First-principles data

Crystal & Symmetry & System & Theory & Result \\
\hline
Ti$_{2}$Ir$_{2}$In & #127 & neutral In-on-Ti antisite, cell size N$_{atoms}$ = 30 & DFT-HSE06 & D(E) averaged from about 0.4 eV below to about 0.4 eV above E$_{F}$ 0.458 states/eV per atom \\
Nb$_{2}$PtGa$_{3}$ & #194 & neutral Pt-site vacancy, cell size N$_{atoms}$ = 36 & LDA (VWN) & D(E) averaged from about 0.4 eV below to about 0.4 eV above E$_{F}$ 0.427 states/eV per atom \\
LaPtAs & P63/mmc & neutral B interstitial, 24-atom cell & optB88-vdW & D(E) averaged from about 0.4 eV below to about 0.4 eV above E$_{F}$ 0.356 states/eV per atom \\
AuCu$_{5}$Sn$_{4}$Bi$_{2}$ & #156 & - & DFT-r2SCAN & D(E) averaged from about 0.4 eV below to about 0.4 eV above E$_{F}$ 0.385 states/eV per atom \\
Pt$_{7}$In & #225 & Pb at the In position, 1 in every 4 substituted & rev-vdW-DF2 & D(E) averaged from about 0.4 eV below to about 0.4 eV above E$_{F}$ 1.039 states/eV per atom \\
NaOsO3 & Pnma & (100) surface, 10.7 Å film & DFT-PBEsol & D(E) averaged from about 0.4 eV below to about 0.4 eV above E$_{F}$ 0.431 states/eV per atom \\
B2 CoGa & - & As at the Co position, 1 in every 16 substituted & DFT-PBEsol & D(E) averaged from about 0.4 eV below to about 0.4 eV above E$_{F}$ 0.600 states/eV per atom; spin polarisation near the Fermi level 4.79 %; total spin moment per cell 2.498 Bohr magnetons; largest on-site spin moment 0.246 Bohr magnetons \\
WTi$_{7}$Si$_{5}$Ge$_{3}$ & #6 & neutral Ti-site vacancy (site 6 of 7), cell size N$_{atoms}$ = 32 & r2SCAN-L & D(E) averaged from about 0.4 eV below to about 0.4 eV above E$_{F}$ 0.626 states/eV per atom \\
A15 Mo3Pt & Pm-3n & V substituting for Mo, 1 in 24 & r2SCAN+SOC & D(E) averaged from about 0.4 eV below to about 0.4 eV above E$_{F}$ 0.967 states/eV per atom \\
A15 V$_{3}$Au & #223 & Na at the Au position, 1 in every 8 substituted & DFT-PBEsol & D(E) averaged from about 0.4 eV below to about 0.4 eV above E$_{F}$ 1.381 states/eV per atom \\
CaRu2P2 & I4/mmm & K substituting for Ca, 1 in 5 & TM & D(E) averaged from about 0.4 eV below to about 0.4 eV above E$_{F}$ 0.319 states/eV per atom \\
TbIrSi$_{3}$ & #107 & Al at the Si position (5-fold site), 1 in every 15 substituted & DFT-PBEsol & D(E) averaged from about 0.4 eV below to about 0.4 eV above E$_{F}$ 1.428 states/eV per atom; spin polarisation near the Fermi level -80.92 %; total spin moment per cell 28.92 Bohr magnetons; largest on-site spin moment 5.821 Bohr magnetons \\